DFT results

| formula | theory | remark | result |
|---|---|---|---|
| cubic silicon(100) covered by cubic barium telluride (100), fit 3 | r²SCAN+rVV10 with HSE06 band edges | - | E<sub>v</sub>(BaTe) - E<sub>v</sub>(Si) -1.12 eV; E<sub>c</sub>(BaTe) - E<sub>c</sub>(Si) -0.195 eV |
| cubic sodium bromide (110) covered by monoclinic Cu<sub>2</sub>SiS<sub>3</sub>(010), fit 2 | r²SCAN+rVV10 with HSE06 band edges | - | E<sub>v</sub>(Cu<sub>2</sub>SiS<sub>3</sub>) - E<sub>v</sub>(NaBr) 1.93 eV; E<sub>c</sub>(Cu<sub>2</sub>SiS<sub>3</sub>) - E<sub>c</sub>(NaBr) -0.900 eV |
| Fm-3m Ca(111) on Cmcm InVO4(112), fit 3 | r²SCAN+rVV10 | - | shortest interfacial contact distance 2.16 Å; dipole potential step across the interface -1.88 eV |
| Pm-3m CuAu3(110) on F-43m SiGe(110) | r²SCAN+rVV10 with HSE06 band edges | this method failed a lab check: a barrier's change between two metals on one substrate | n-type Schottky barrier 0.865 eV; p-type Schottky barrier 0.143 eV |